Simulation summary

Q: What does MACE-MPA-0 (machine-learned potential) give for CdLa2O6Pb (R3, No. 146)?
A: The shear modulus (Hill average) is 33.07 GPa, the Young's modulus (Hill average) is 88.58 GPa, the elastic constant C11 is 173.8 GPa, the elastic constant C12 is 104.0 GPa, the elastic constant C13 is 61.96 GPa and the elastic constant C33 is 92.87 GPa.

Task: estimate the GGA-PBEsol result for Cl2PbSiSr2 (C2/c, No. 15) (remark: doubtful: it relaxed to a cell whose proportions differ from the given one's by over 8%).
Answer: shear modulus (Hill average) 7.06 GPa, Young's modulus (Hill average) 19.44 GPa, highest zone-centre vibration of the computed cell 318.9 cm⁻¹, energy of mixing from Sr3SiCl2 and Pb3SiCl2 in the Immm structure -157.3 meV/atom, Poisson's ratio (Hill average) 0.377 and longitudinal speed of sound in a polycrystal 2.849 km/s

Task: estimate the PET-OMAD-S (machine-learned potential) result for Ag3BaSi (I4mm, No. 107).
Answer: shear modulus (Hill average) 21.37 GPa, Young's modulus (Hill average) 57.81 GPa, elastic constant C11 114.3 GPa, elastic constant C12 27.36 GPa, elastic constant C13 53.97 GPa and elastic constant C33 90.19 GPa

Task: estimate the Stillinger-Weber (force field) result for Cd3HgZn2S6 (P3m1).
Answer: shear modulus (Hill average) 36.23 GPa, Young's modulus (Hill average) 93.75 GPa, elastic constant C11 129.6 GPa, elastic constant C12 50.25 GPa, elastic constant C13 47.73 GPa and elastic constant C33 131.9 GPa

Task: estimate the GGA-PBEsol result for FNPbSnSr6 (F-43m, No. 216).
Answer: shear modulus (Hill average) 31.90 GPa, Young's modulus (Hill average) 75.42 GPa, elastic constant C11 79.09 GPa, elastic constant C12 19.78 GPa, elastic constant C44 33.49 GPa and Poisson's ratio (Hill average) 0.182

Task: estimate the SevenNet-0+D3(BJ) (machine-learned potential) result for CsNa2SbO4 (I-42m).
Answer: shear modulus (Hill average) 17.26 GPa, Young's modulus (Hill average) 44.83 GPa, elastic constant C11 73.86 GPa, elastic constant C12 29.74 GPa, elastic constant C13 24.20 GPa and elastic constant C33 43.72 GPa

Task: estimate the GGA-PBEsol result for BaF6Pd (Fm-3m, No. 225).
Answer: shear modulus (Hill average) 15.02 GPa, Young's modulus (Hill average) 40.59 GPa, elastic constant C11 114.0 GPa, elastic constant C12 11.14 GPa and elastic constant C44 4.34 GPa

Q: What does PET-OMat-S (machine-learned potential) give for CuPS2Tl2 (I-4m2, No. 119)?
A: The shear modulus (Hill average) is 22.38 GPa, the Young's modulus (Hill average) is 58.80 GPa, the elastic constant C11 is 92.23 GPa, the elastic constant C12 is 26.00 GPa, the elastic constant C13 is 43.36 GPa and the elastic constant C33 is 64.88 GPa.

Task: estimate the GGA-PBEsol result for Pb3Se3SnTe (R3m, No. 160).
Answer: shear modulus (Hill average) 28.84 GPa, Young's modulus (Hill average) 72.74 GPa, elastic constant C11 88.04 GPa, elastic constant C12 25.09 GPa, elastic constant C13 39.72 GPa and elastic constant C33 71.56 GPa

Q: What does PET-OMAD-S (machine-learned potential) give for CaIrN (P42/mmc, No. 131) (remark: doubtful: it relaxed to a cell whose proportions differ from the given one's by over 8%)?
A: The shear modulus (Hill average) is 69.56 GPa, the Young's modulus (Hill average) is 177.8 GPa, the elastic constant C11 is 421.1 GPa, the elastic constant C12 is 88.32 GPa, the elastic constant C13 is 66.16 GPa and the elastic constant C33 is 123.8 GPa.

Q: What does GGA-PBEsol give for Al2Cs2N2S (C2/m, No. 12)?
A: The shear modulus (Hill average) is 22.27 GPa, the Young's modulus (Hill average) is 56.93 GPa, the Poisson's ratio (Hill average) is 0.278, the longitudinal speed of sound in a polycrystal is 4.038 km/s and the transverse speed of sound in a polycrystal is 2.239 km/s.

Task: estimate the MACE-MPA-0 (machine-learned potential) result for AgBa2Br6K (R3, No. 146).
Answer: shear modulus (Hill average) 4.45 GPa, Young's modulus (Hill average) 12.39 GPa, elastic constant C11 25.09 GPa, elastic constant C12 16.56 GPa, elastic constant C13 16.25 GPa and elastic constant C33 23.49 GPa